[r2SCAN] Pt2SSe2Te in P21, no. 4, freestanding sheet, 4-layer slab (remark: doubtful): VBM depth below vacuum = 5.79 eV
[HSE06] Ba2MgAsSb, thin film exposing the (100) face, slab thickness of about 10 Å, surface indexed in the ordered cell: VBM depth below vacuum = 3.77 eV
[HSEsol] (11-20)-oriented MgZn2SSe2 surface in P3m1, no. 156, 8.0 Å thick: VBM depth below vacuum = 6.60 eV
[HISS] CuV2F12, O_F (site 6 of 6) in a sheet, 8.33% O-doped (remark: doubtful): VBM depth below vacuum = 10.31 eV
[HISS] (110)-oriented Pb2SeTe surface in I41/amd, no. 141, 8.9 Å thick: VBM depth below vacuum = 5.25 eV
[HSE06] KAcSeTe in R3m, (11-20) surface, 7.0 Å film: VBM depth below vacuum = 4.51 eV
[vdW-DF3-opt2] (10-11)-oriented SrOs2O6 surface in P-31m, no. 162, 3.4 Å thick: VBM depth below vacuum = 4.57 eV
[LAK] (100)-oriented CaTiF6 surface in C2/m, no. 12, 12.3 Å thick: VBM depth below vacuum = 9.75 eV
[HSE06] (001)-oriented KNaZnSe2 surface in C2/c, no. 15, 10.8 Å thick: VBM depth below vacuum = 5.19 eV
[r²SCAN+rVV10] SrBiSe2F, Si_Bi in a sheet, 1 out of 4 (remark: doubtful): VBM depth below vacuum = 4.68 eV
[PBEsol] Ca2MnBr6, freestanding sheet: VBM depth below vacuum = 6.13 eV
[mTASK] WSTe in Pm, sheet, 1 layer: VBM depth below vacuum = 4.77 eV